Simulation summary

Calculations on a surface O atom (bonded to 2 Si; 2.8 Å below the adsorbate-free surface's top heavy atom) beside reacted hexafluorobutadiene (split into C5H3F5 (with CH3 from the slab, with no bond to the surface) and F (on Si)) on amorphous SiO2 with 4.1 Si-CH3 groups/nm² (coverage = 0.69/nm2) with r2SCAN ΔSCF on r2SCAN+rVV10 geometries (remark: its lab check passed, but had no case like this; one small patch, and a learned potential made the glass; other products may be lower) yield a core-level O 1s binding energy (from the vacuum level of the adsorbate-free surface, calibrated to one measured line) of 537.44 eV, a core-level O 1s binding-energy shift (relative to the substrate's own line) of 0.11 eV, an initial-state part of the O 1s shift (relative to the substrate's own line) of -0.03 eV and a final-state (screening) part of the O 1s shift (relative to the substrate's own line) of 0.14 eV.